Calculated properties

HSE06 hybrid DFT gives a neutral Ge-on-Li antisite (site 2 of 2) in Li2PbGeCl6 [R3] (40-atom cell) a calculated widest gap in the density of states around E_F of 3.423 eV, a calculated energy gap between occupied and unoccupied states of 0.474 eV, a total spin moment m_s of the cell of 1 Bohr magnetons and a largest on-site spin moment of 0.102 Bohr magnetons.